With PBE+D3(BJ), we obtain for MoReS4 (P-6m2) a density of states within about 0.2 eV of the Fermi energy of 0.579 states/eV per atom. Calculations on GeTa4C4Sn (P3m1) (applied [11-20]–[1-100] shear of +1.12%) with DFT-PBEsol yield a density of states within about 0.2 eV of the Fermi energy of 0.302 states/eV per atom, an elastic strain energy of 0.089 meV per atom and a stress in shear of 0.136 GPa. With DFT-PBEsol, we obtain for iridium palladium nickel silicide (IrPdNi2Si4) (Pm) (+2% (010) biaxial strain) a density of states within about 0.2 eV of the Fermi energy of 0.292 states/eV per atom, an elastic strain energy of 4.679 meV per atom and a ⟨σ∥⟩ (tension positive) of 2.829 GPa. Calculations on simple cubic Si with DFT-PBE yield a density of states within about 0.2 eV of the Fermi energy of 0.432 states/eV per atom and a ⟨vF⟩ of 13.08 10⁵ m/s.